DFT results

zinc-blende AlAs (No. 216) / HSE06 / calculated band gap Eg: 2.15 eV [expt.: band gap = 2.2 eV (298 K)]
InMg3Ag8La4 (No. 221) / r²SCAN / calculated band gap Eg: 0.00 eV
CaCl2 (Fm-3m), (110) surface, 9.4 Å film / PBE / calculated band gap Eg: 4.63 eV [expt.: bulk CaCl2 (Pnnm): band gap = 10.5 eV (single crystal, XPS and quantum yield)]
ScH2Cl(11-20) (No. 191), 7.1 Å slab / r²SCAN / calculated band gap Eg: 1.51 eV
CoRh, (100)-cut slab, ~8 Å thick ({0001} of the parent hexagonal lattice), outermost Co replaced by Ru / PBE / calculated band gap Eg: 0.00 eV
ordered Zn0.5Cd0.5O(110) (No. 123), 6.9 Å slab / r²SCAN / calculated band gap Eg: 0.32 eV
Ba2LaNbO6 (C2/m), (010) surface, 12.3 Å film / HSE06 / calculated band gap Eg: 3.65 eV
Sb2InGaSe4Te2 (No. 8) / PBE+D3(BJ) / calculated band gap Eg: 0.00 eV
HfTiNb2O8 (Cm) / PBE / calculated band gap Eg: 0.00 eV
Hf3GeSi4O16 (No. 1) / r²SCAN / calculated band gap Eg: 5.32 eV
In3LuGa4O12 (No. 146) / HSEsol / calculated band gap Eg: 3.45 eV
InS, sheet / HSE06 / calculated band gap Eg: 2.60 eV